| Crystal | Case | Functional | Remark | Result |
|---|---|---|---|---|
| amorphous Ta2O5 with 4.7 OH per nm², carrying the product of O-H* + Ru(EtCp)(dmpd) → O-Ru(EtCp)* + Hdmpd | H2 adsorbed, 1.27 nm² cell | transition-state theory on ωB97M-V//r²SCAN+rVV10 | not checked against measurements; a bond of the adsorbed molecule is much longer than in the gas; one patch of a glass that a learned potential made; the precursor's own reaction is doubtful; the slab has a lower form | Arrhenius activation energy for molecular desorption (250 °C) 0.47 eV; decadic logarithm of the molecular desorption rate constant in s⁻¹ at 150 °C 9.9; decadic logarithm of the molecular desorption rate constant in s⁻¹ at 250 °C 10.9; decadic logarithm of the molecular desorption rate constant in s⁻¹ at 350 °C 11.7; decadic logarithm of the molecular desorption rate constant in s⁻¹ at 450 °C 12.2 |
| a-HfO₂ with an OH site density of 6.7 sites/nm² | HfCl4 adsorbed on a full inhibitor layer of dichlorodimethylsilane (bound by SiMe2Cl2 + H* → SiC2H6Cl* + HCl; 3.3 per nm²), less one molecule per cell,, 1.19 nm² periodic slab model | transition-state theory on optB88-vdW//r²SCAN+rVV10 | not checked against measurements; one patch of a glass that a learned potential made; with estimated vibrations | Arrhenius activation energy for molecular desorption (250 °C) 1.07 eV; decadic logarithm of the molecular desorption rate constant in s⁻¹ at 150 °C 5.1; decadic logarithm of the molecular desorption rate constant in s⁻¹ at 250 °C 7.5; decadic logarithm of the molecular desorption rate constant in s⁻¹ at 350 °C 9.2 |
| bare cubic TaN(100), distorted | tetraisopropoxohafnium adsorbed, 1.54 nm² cell | transition-state theory on r²SCAN+rVV10 | not checked against measurements; a structure isn't fully relaxed; the ideal slab's distortion is peculiar to this cell | Arrhenius activation energy for molecular desorption (250 °C) 4.85 eV; lg(A/s⁻¹) for desorption of the undissociated molecule, T = 250 °C 23.2; decadic logarithm of the molecular desorption rate constant in s⁻¹ at 150 °C -34.6; decadic logarithm of the molecular desorption rate constant in s⁻¹ at 250 °C -23.5; decadic logarithm of the molecular desorption rate constant in s⁻¹ at 350 °C -16.0; decadic logarithm of the molecular desorption rate constant in s⁻¹ at 450 °C -10.6 |
| clean (100)-oriented TiN surface | Co(CO)3(NO) adsorbed, 1.16 nm² periodic slab model | transition-state theory on rev-vdW-DF2//r²SCAN+rVV10 | not checked against measurements; its electronic state is in doubt; the adsorbed molecule has a nearly broken bond | Arrhenius activation energy for molecular desorption (250 °C) 1.89 eV; decadic logarithm of the molecular desorption rate constant in s⁻¹ at 150 °C -2.4; decadic logarithm of the molecular desorption rate constant in s⁻¹ at 250 °C 1.9; decadic logarithm of the molecular desorption rate constant in s⁻¹ at 350 °C 4.8; decadic logarithm of the molecular desorption rate constant in s⁻¹ at 450 °C 6.9 |
| Ru(0001) surface covered by a quarter monolayer of oxygen on hcp sites in a (2×2) pattern | HfCl4 adsorbed on a full inhibitor layer of (dimethylamino)trimethylsilane (bound by SiMe3(NMe2) → SiC3H9* + C2H6N*; 1.1 per nm²), less one molecule per cell,, 1.76 nm² periodic slab model | transition-state theory on optB88-vdW//r²SCAN+rVV10 | not checked against measurements; with estimated vibrations | Arrhenius activation energy for molecular desorption (250 °C) 2.53 eV; decadic logarithm of the molecular desorption rate constant in s⁻¹ at 150 °C -12.9; decadic logarithm of the molecular desorption rate constant in s⁻¹ at 250 °C -7.1; decadic logarithm of the molecular desorption rate constant in s⁻¹ at 350 °C -3.2 |
| bare W(110) | tetrakis(dimethylamido)hafnium adsorbed on a full inhibitor layer of tris(dimethylamino)(methyl)silane (bound by SiMe(NMe2)3 → SiC5H15N2* + C2H6N*; 1.3 per nm²), 1.48 nm² cell | transition-state theory on rev-vdW-DF2//r²SCAN+rVV10 | not checked against measurements; the inhibitors move aside, over an unknown barrier; with estimated vibrations | Arrhenius activation energy for molecular desorption (250 °C) 0.68 eV; decadic logarithm of the molecular desorption rate constant in s⁻¹ at 150 °C 10.9; decadic logarithm of the molecular desorption rate constant in s⁻¹ at 250 °C 12.5 |
| amorphous Si₃N₄ with surface densities of 4.3 NH₂ and 4.3 NH per nm² | tetrakis(dimethylamido)hafnium adsorbed on a full inhibitor layer of 1,2-ethanedithiol (bound by ethanedithiol + NH2* → C2H5S2* + NH3; 3.4 per nm²), 1.16 nm² periodic slab model | transition-state theory on optB88-vdW//r²SCAN+rVV10 | not checked against measurements; one patch of a glass that a learned potential made; the reference layer relaxed to a lower form; the slab has a lower form; with estimated vibrations | Arrhenius activation energy for molecular desorption (250 °C) 0.98 eV; decadic logarithm of the molecular desorption rate constant in s⁻¹ at 150 °C 8.2; decadic logarithm of the molecular desorption rate constant in s⁻¹ at 250 °C 10.5; decadic logarithm of the molecular desorption rate constant in s⁻¹ at 350 °C 12.0 |
| a-SiO₂ with an OH site density of 4.1 sites/nm² | MoO2Cl2 adsorbed on a full inhibitor layer of (dimethylamino)dimethyl(3,3,3-trifluoropropyl)silane (bound by SiMe2(C2H4CF3)(NMe2) + H* → SiC5H10F3* + C2H7N; 2.1 per nm²), less one molecule per cell,, 1.45 nm² periodic slab model | transition-state theory on ωB97M-V//r²SCAN+rVV10 | not checked against measurements; one patch of a glass that a learned potential made; the slab has a lower form; with estimated vibrations | Arrhenius activation energy for molecular desorption (400 °C) 0.79 eV; decadic logarithm of the molecular desorption rate constant in s⁻¹ at 250 °C 11.2; decadic logarithm of the molecular desorption rate constant in s⁻¹ at 400 °C 13.0 |
| amorphous Al₂O₃ with 7.2 OH per nm², carrying the product of O-H* + MoO₂Br₂ → O-MoO₂Br* + HBr | H2 adsorbed, 1.11 nm² periodic slab model | transition-state theory on HSE06-D3(BJ)//r²SCAN+rVV10 | not checked against measurements; one patch of a glass that a learned potential made; the slab has a lower form | Arrhenius activation energy for molecular desorption (250 °C) 0.04 eV; decadic logarithm of the molecular desorption rate constant in s⁻¹ at 150 °C 12.7; decadic logarithm of the molecular desorption rate constant in s⁻¹ at 250 °C 12.8; decadic logarithm of the molecular desorption rate constant in s⁻¹ at 350 °C 12.8; decadic logarithm of the molecular desorption rate constant in s⁻¹ at 450 °C 12.9 |
| bare Cu(111) | H2 adsorbed on a full inhibitor layer of butyl(dimethylamino)dimethylsilane (bound by SiMe2(nBu)(NMe2) → SiC8H20N* + ½ H2; 1.3 per nm²), 1.48 nm² cell | transition-state theory on optB88-vdW//r²SCAN+rVV10 | r2SCAN+rVV10 missed its lab check on layers' densities and losses | Arrhenius activation energy for molecular desorption (250 °C) 0.03 eV; decadic logarithm of the molecular desorption rate constant in s⁻¹ at 150 °C 12.3; decadic logarithm of the molecular desorption rate constant in s⁻¹ at 250 °C 12.4; decadic logarithm of the molecular desorption rate constant in s⁻¹ at 350 °C 12.4; decadic logarithm of the molecular desorption rate constant in s⁻¹ at 450 °C 12.4 |
| Si(100)-(2×1):Cl with one Cl per dimer atom | tetrakis(ethylmethylamido)hafnium adsorbed, 1.18 nm² periodic slab model | transition-state theory on r²SCAN+rVV10 | not checked against measurements; an electron probably moves on adsorption; crowded by its periodic images | Arrhenius activation energy for molecular desorption (250 °C) 0.66 eV; lg(A/s⁻¹) for desorption of the undissociated molecule, T = 250 °C 19.3; decadic logarithm of the molecular desorption rate constant in s⁻¹ at 150 °C 11.4; decadic logarithm of the molecular desorption rate constant in s⁻¹ at 250 °C 12.9 |
| bare cobalt(0001) | MoCl5 adsorbed on a full inhibitor layer of trimethoxy(propyl)silane (bound by Si(nPr)(OMe)3 → SiC6H15O3* + ½ H2; 1.4 per nm²), less one molecule per cell,, 1.47 nm² periodic slab model | transition-state theory on rev-vdW-DF2//r²SCAN+rVV10 | not checked against measurements; its electronic state is in doubt; with estimated vibrations | Arrhenius activation energy for molecular desorption (400 °C) 4.12 eV; decadic logarithm of the molecular desorption rate constant in s⁻¹ at 250 °C -21.8; decadic logarithm of the molecular desorption rate constant in s⁻¹ at 400 °C -12.9; decadic logarithm of the molecular desorption rate constant in s⁻¹ at 550 °C -7.3 |
| hydroxylated m-ZrO₂(1̄11) surface (4.5 bridging OH/nm²) | bis(acetylacetonato)dioxomolybdenum adsorbed, 1.33 nm² periodic slab model | transition-state theory on optB88-vdW//r²SCAN+rVV10 | not checked against measurements; includes a rearrangement of the surface | Arrhenius activation energy for molecular desorption (250 °C) 1.92 eV; decadic logarithm of the molecular desorption rate constant in s⁻¹ at 150 °C -1.8; decadic logarithm of the molecular desorption rate constant in s⁻¹ at 250 °C 2.6; decadic logarithm of the molecular desorption rate constant in s⁻¹ at 350 °C 5.6; decadic logarithm of the molecular desorption rate constant in s⁻¹ at 450 °C 7.7 |
| wz-CoO(0001) with 5.7 bridging OH nm⁻², as a model of the native oxide on cobalt | tricarbonyl(trimethylenemethane)ruthenium adsorbed on a full inhibitor layer of aniline (bound by aniline + OH* → C6H6N* + H2O; 3.6 per nm²), 1.40 nm² periodic slab model | transition-state theory on r²SCAN+rVV10 | not checked against measurements; with estimated vibrations | Arrhenius activation energy for molecular desorption (250 °C) 0.58 eV; lg(A/s⁻¹) for desorption of the undissociated molecule, T = 250 °C 17.6; decadic logarithm of the molecular desorption rate constant in s⁻¹ at 150 °C 10.6; decadic logarithm of the molecular desorption rate constant in s⁻¹ at 250 °C 12.0; decadic logarithm of the molecular desorption rate constant in s⁻¹ at 350 °C 12.9 |
| (3 OH + 1 H₂O) per 4 top Ga atoms on GaN(0001) | bis(ethylcyclopentadienyl)ruthenium adsorbed, 1.05 nm² periodic slab model | transition-state theory on ωB97M-V//r²SCAN+rVV10 | not checked against measurements; the polar slab has an unscreened field; the slab has a lower form | Arrhenius activation energy for molecular desorption (250 °C) 0.76 eV; decadic logarithm of the molecular desorption rate constant in s⁻¹ at 150 °C 8.5; decadic logarithm of the molecular desorption rate constant in s⁻¹ at 250 °C 10.3; decadic logarithm of the molecular desorption rate constant in s⁻¹ at 350 °C 11.4; decadic logarithm of the molecular desorption rate constant in s⁻¹ at 450 °C 12.3 |
| a-TiO₂ with an OH site density of 4.1 sites/nm² | bis(acetylacetonato)dicarbonylruthenium adsorbed, 1.46 nm² periodic slab model | transition-state theory on optB88-vdW//r²SCAN+rVV10 | not checked against measurements; a lower, reacted state exists; one patch of a glass that a learned potential made | Arrhenius activation energy for molecular desorption (250 °C) 1.34 eV; decadic logarithm of the molecular desorption rate constant in s⁻¹ at 150 °C 4.4; decadic logarithm of the molecular desorption rate constant in s⁻¹ at 250 °C 7.4; decadic logarithm of the molecular desorption rate constant in s⁻¹ at 350 °C 9.5; decadic logarithm of the molecular desorption rate constant in s⁻¹ at 450 °C 11.0 |
| amorphous-like RuO₂ layer on Ru(0001) with 3.8 surface OH per nm² (modelling Ru's native oxide) | bis(ethylcyclopentadienyl)ruthenium adsorbed on a full inhibitor layer of butanethiol (bound by BuSH + OH* → C4H9S* + H2O; 3.8 per nm²), less one molecule per cell,, 1.57 nm² periodic slab model | transition-state theory on rev-vdW-DF2//r²SCAN+rVV10 | not checked against measurements; its electronic state is in doubt; one patch of a glass that a learned potential made; the reference layer relaxed to a lower form; with estimated vibrations | Arrhenius activation energy for molecular desorption (250 °C) 0.71 eV; decadic logarithm of the molecular desorption rate constant in s⁻¹ at 150 °C 9.8; decadic logarithm of the molecular desorption rate constant in s⁻¹ at 250 °C 11.4; decadic logarithm of the molecular desorption rate constant in s⁻¹ at 350 °C 12.5 |
| bare platinum(111) | (ethylcyclopentadienyl)(pyrrolyl)ruthenium adsorbed, 1.07 nm² periodic slab model | transition-state theory on rev-vdW-DF2//r²SCAN+rVV10 | this method missed its lab check on desorption; a lower, reacted state exists; its electronic state is in doubt | Arrhenius activation energy for molecular desorption (250 °C) 1.86 eV; decadic logarithm of the molecular desorption rate constant in s⁻¹ at 150 °C -3.7; decadic logarithm of the molecular desorption rate constant in s⁻¹ at 250 °C 0.6; decadic logarithm of the molecular desorption rate constant in s⁻¹ at 350 °C 3.4; decadic logarithm of the molecular desorption rate constant in s⁻¹ at 450 °C 5.5 |
| native oxide of molybdenum, modeled as amorphous MoO₃ with 4.1 OH per nm² | tricarbonyl(trimethylenemethane)ruthenium adsorbed on a full inhibitor layer of ethanol (bound by EtOH + OH* → C2H5O* + H2O; 3.4 per nm²), less one molecule per cell,, 1.46 nm² periodic slab model | transition-state theory on optB88-vdW//r²SCAN+rVV10 | not checked against measurements; one patch of a glass that a learned potential made; with estimated vibrations | Arrhenius activation energy for molecular desorption (250 °C) 0.80 eV; decadic logarithm of the molecular desorption rate constant in s⁻¹ at 150 °C 8.0; decadic logarithm of the molecular desorption rate constant in s⁻¹ at 250 °C 9.9; decadic logarithm of the molecular desorption rate constant in s⁻¹ at 350 °C 11.1 |
| amorphous WO3 with 4.1 OH per nm² (a model of tungsten's native oxide), carrying the product of O-H* + Ru(EtCp)(NC4H4) → O-Ru(EtCp)* + pyrrole | H2 adsorbed, 1.46 nm² periodic slab model | transition-state theory on r²SCAN+rVV10 | not checked against measurements; includes a rearrangement of the surface; one patch of a glass that a learned potential made; the reference surface relaxed to a lower form | Arrhenius activation energy for molecular desorption (250 °C) 0.36 eV; lg(A/s⁻¹) for desorption of the undissociated molecule, T = 250 °C 15.3; decadic logarithm of the molecular desorption rate constant in s⁻¹ at 150 °C 10.9; decadic logarithm of the molecular desorption rate constant in s⁻¹ at 250 °C 11.8; decadic logarithm of the molecular desorption rate constant in s⁻¹ at 350 °C 12.3; decadic logarithm of the molecular desorption rate constant in s⁻¹ at 450 °C 12.7 |